BaMg2Sb2 (I4/mmm, no. 139) was studied in HSE06, where its theoretical electronic band gap equals 0.87 eV.
Within r²SCAN+rVV10, AgCd2InSe4 (I-42m, no. 121) is found to have a C11 of 64.4 GPa, a C12 of 49.3 GPa, a C13 of 48.9 GPa, a C33 of 62.9 GPa, a C44 of 19.6 GPa and a C66 of 20.4 GPa.
Within r2SCAN, Pd3Pt5 (P4/mmm) is found to have a C11 of 349 GPa, a C12 of 160 GPa, a C13 of 199 GPa, a C33 of 279 GPa, a C44 of 75.0 GPa and a C66 of 40.2 GPa.
Within r2SCAN, VO(AsO4) (Pna21) is found to have a hole effective mass along [001] of 8.7 m_e, an a-axis hole effective mass of 12 m_e and an effective hole mass parallel to b of 13 m_e.
Within r2SCAN, B2Hf2Ru5Zn (P4/mbm, no. 127) is found to have a zz component of the Hf electric-field-gradient tensor in its principal axis system of -9.09 ×10²¹ V/m², an asymmetry parameter of the electric field gradient at Hf of 0.68, an abs(C_Q) for Hf of 741 MHz, a maximum hafnium nuclear quadrupole resonance (NQR) frequency of 151 MHz, a zz component of the Zn electric-field-gradient tensor in its principal axis system of 1.09 ×10²¹ V/m² and an asymmetry parameter of the electric field gradient at Zn of 0.00.
Zr2RhPd5 (Pbam) was studied in r2SCAN, where its average Bader volume per Zr atom equals 12.4 Å3, its average Bader volume per Rh atom equals 17.2 Å3 and its average Bader volume per Pd atom equals 16.9 Å3.
BaAl2 (Fd-3m) was studied in r2SCAN, where its C11 equals 89.0 GPa, its C12 equals 22.2 GPa and its C44 equals 33.5 GPa.
Within r2SCAN, Bi4Pt3Rh (P2/m, no. 10) is found to have a C46 of 0.6 GPa.
Within r²SCAN+U, PbMnO3 (C2/c) is found to have a maximum spin moment within an atomic sphere of 2.56 Bohr magnetons, a mean spin splitting ⟨ΔE_s⟩ of the filled bands (topmost 1 eV) of 0.031 eV, an average spin splitting within 1 eV above the conduction band minimum of 0.042 eV and a ΔE (lowest non-altermagnetic order minus lowest altermagnetic order) of 1.4 meV per magnetic atom.
Within r2SCAN, Ba3LaSn2O9 (P-3m1) is found to have an average volume per atom of 15.9 Å³ per atom.
NiTi4S8 (R-3m) was studied in r2SCAN, where its Ni 3d orbital occupancy per atom equals 8.5, its mean energy of the filled nickel 3d states measured from the Fermi level equals -2.88 eV, its Ti 3d orbital occupancy per atom equals 2.7, its mean energy of the filled titanium 3d states measured from the Fermi level equals -3.50 eV, its S 3p orbital occupancy per atom equals 4.6 and its mean energy of the filled sulfur 3p states measured from the Fermi level equals -3.73 eV.
Within r2SCAN, CFeY (Imma, no. 74) is found to have a Re(ε) at 633 nm of 2.5 and an ε_2 at 633 nm of 13.
Sc4InSbO (Cmcm) was studied in r2SCAN, where its net spin moment with SOC equals 1.65 μB per formula unit.
F6Fr3Lu (I4/m, no. 87) was studied in r2SCAN, where its theoretical lowest direct bandgap equals 5.32 eV, its theoretical E_g^SOC equals 4.67 eV and its theoretical lowest direct energy gap with spin–orbit effects equals 4.69 eV.
Mg4Pd2In (P63/mmc) was studied in r2SCAN, where its ħω_p (intraband, unscreened) equals 6.11 eV, its unscreened plasma energy (minimum over polarisation directions) equals 5.35 eV, its energy of the lowest-lying plasmon equals 11.28 eV, its localized surface plasmon resonance quality factor −ε_1/ε_2 at 633 nm equals 1.2, its solar energy absorption of an opaque layer equals 23 % and its visible light transmission (VLT) through a 10 nm film equals 26 %.
Mo4W3 (I4/mmm, no. 139) was studied in r2SCAN, where its C11 equals 519 GPa, its C12 equals 181 GPa, its C13 equals 178 GPa, its C33 equals 521 GPa, its C44 equals 125 GPa and its C66 equals 125 GPa.
B2FeNb2 (Immm, no. 71) was studied in r2SCAN, where its ħω_p (intraband, unscreened) equals 4.21 eV, its unscreened plasma energy (minimum over polarisation directions) equals 4.07 eV, its energy of the lowest-lying plasmon equals 22.28 eV, its solar energy absorption of an opaque layer equals 44 %, its visible light transmission (VLT) through a 10 nm film equals 24 % and its width of the hyperbolic region equals 0.00 eV.
Within r2SCAN, Ti2AgGa3 (Imm2) is found to have an absorption cross section per unit volume of a small sphere in water from 400 to 700 nm of 12 μm²/μm³ and an absorption cross section per unit volume of a small sphere in water from 700 to 1350 nm of 5.3 μm²/μm³.
La4SiTe3 (P2/c, no. 13) was studied in r²SCAN+rVV10, where its C46 equals 20.9 GPa.
HfAu2Zn (Fm-3m) was studied in r2SCAN, where its Hf 5d contribution to N(E_F) in states per eV per Hf atom equals 0.89, its Au 5d contribution to N(E_F) in states per eV per Au atom equals 0.097 and its Zn 3d contribution to N(E_F) in states per eV per Zn atom equals 0.007.
Within r2SCAN, La3Ni8Y (R3m, no. 160) is found to have a ρλ figure of merit along the worst transport axis of 20.8 ×10⁻¹⁶ Ω m².
Within HSE06, Cs2FH5Si (I4mm, no. 107) is found to have a theoretical electronic band gap of 4.00 eV.
Within r2SCAN, In4Sc3Zr (Pmma, no. 51) is found to have a maximum spin moment within an atomic sphere of 0.64 Bohr magnetons and a ΔE (lowest non-altermagnetic order minus lowest altermagnetic order) of -17 meV per magnetic atom.
GaRh3Sc4 (P4/mmm, no. 123) was studied in r2SCAN, where its Re(ε) at 633 nm equals -3.0 and its ε_2 at 633 nm equals 13.